Simulation summary

[DFT-HSE06] Mg2Nb2O7 (C2/m): calculated direct gap Eg^dir = 5.28 eV, volumetric mass density = 3.88 g/cc, energy above the convex hull of competing phases = 37 meV/atom
[DFT-HSE06] orthorhombic KSi₃As₂P (Pbam): calculated direct gap Eg^dir = 2.30 eV
[r2SCAN+rVV10] NaYP2S6 (C2), (001) surface: ionisation energy I at the semilocal level = 7.03 eV, semilocal EA = 4.19 eV
[DFT-r2SCAN] tetragonal VNF (P4/mmm): volumetric mass density = 4.65 g/cc, energy above the convex hull of competing phases = 144 meV/atom, energy of cohesion = 5.37 eV/atom, DOS at the Fermi level = 0.37 per eV per atom
[r2SCAN+D4] trigonal Y₄Rh₃O₄(OH)₂Se₂S₂ (P3̄m1): E_f = -2.22 eV/atom
[the study of adsorption in HSE06+D4 (starting from r2SCAN+rVV10's structures)] monoclinic ordered MgHf₀.₅Ti₀.₅N₂ (C2), (101) slab: E_ads of CO (HSE06+D4) = -1.01 eV
[DFT-r2SCAN] HfTaCuGe3Se (P4/nmm): E_f = -0.54 eV/atom
[DD-RSH-CAM with spin-orbit coupling] trigonal HgZn₅O₆ (P31m): calculated DD-RSH-CAM direct–fundamental gap difference Eg,dir − Eg = 0.00 eV
[DFT-r2SCAN] monoclinic Sc₁₇HfZr₇Al₁₅C₃₂ (Cm): bulk modulus = 171 GPa
[DFT-r2SCAN] RbAl9Ti2O18 (P-3m1): magnetic moment = 0.00 μB/atom
[DFT-r2SCAN] tetragonal AgAl₃As₂S₂ (P4̄m2): volumetric mass density = 3.78 g/cc, energy of cohesion = 3.89 eV/atom
[r2SCAN+rVV10] tetragonal Ca₄MgSe₅ (I4/m): calculated electronic band gap = 2.59 eV
[DFT-r2SCAN] Al36IrB11N48 (P1): E_f = -1.29 eV/atom
[r2SCAN+rVV10] RbKPbSnBr2Cl4 (P-1), (110) surface: surface formation energy = 0.24 J/m^2
[DFT-r2SCAN] tetragonal Cs₂I (P4₂/mnm), (110) slab, slab: large: r²SCAN ΔE_ads(H) = -0.44 eV, adsorption energy of CH₃ calculated with the r²SCAN functional = 0.34 eV, E_ads(H) − E_ads(CH₃) (r²SCAN) = -0.78 eV
[the study of adsorption in HSE06+D4 (starting from r2SCAN's structures)] orthorhombic LiMg₄CoF₁₂ (P2₁2₁2), (310) slab: E_ads of CO (HSE06+D4) = -0.69 eV
[HSE06, as a correction to r2SCAN+rVV10] Cs4Ca3As2S2 (Cccm), (100) surface: ionisation potential at the HSE06 level = 2.79 eV, HSE06 electron affinity of the most stable surface = 0.10 eV
[a learned potential, on slabs that it relaxed and DFT didn't] tetragonal BaCu₂O₄ (P4/mnc): weighted surface energy ⟨γ⟩ from the Wulff construction (slabs optimised with an ML potential, not with DFT) = 0.67 J/m^2, fractional contribution of the dominant facet family to the Wulff surface area, using MLFF-relaxed rather than DFT-relaxed slabs = 81 %, equilibrium crystal shape (ECS) flatness (slabs relaxed by ML potential, not DFT) = 1, elongation of the Wulff construction from slabs optimized with a machine learning interatomic potential but not with DFT = 2.69, Wulff particle sphericity Ψ (surface slabs relaxed by a machine-learning force field, not DFT) = 0.77
[DFT-r2SCAN] rhombohedral Ca₃Cr₂O₈ (R3̄c): shear modulus = 35 GPa, E = 93 GPa
[r2SCAN+U] Bi2Mg8O11 (P21): shear modulus = 74 GPa, E = 178 GPa
[DFT-r2SCAN] rhombohedral Ni₉CdInSnN₃ (R3m): atomic volume = 11.6 Å³ per atom
[r2SCAN+rVV10] rhombohedral MnSnTe₂ (R3̄m), H in an interstitial position: binding energy for single-H insertion = -1.06 eV, volume occupied by a single inserted H atom = 6.7 Å3, change in total magnetization of the cell upon insertion of one H atom = 0.01 Bohr magnetons
[optB86b-vdW] rhombohedral Ba₂La₂As₃ (R3̄m): sliding energy barrier = 0.46 meV/Å², interlayer sliding barrier (at the harder gap if there are two) = 0.46 meV/Å²
[the study of a defect (r2SCAN+rVV10, against HSE06's band edges)] Ga5As3S3 (Pmm2), interstitial H: defect formation energy E_f (EF at midgap, most favorable chemical potentials) = 0.89 eV